Calculations on a free-standing (111) film of 10 cation layers cut from polar orthorhombic (Pca21) HfO2 (polar axis c, bare) with r2SCAN+rVV10 (remark: not checked against measurements) yield a cation interlayer distance d_7,8, counted from the positive polar face of 2.959 Å, a cation interlayer distance d_8,9, counted from the positive polar face of 2.958 Å and a cation interlayer distance d_9,10, counted from the positive polar face of 2.944 Å.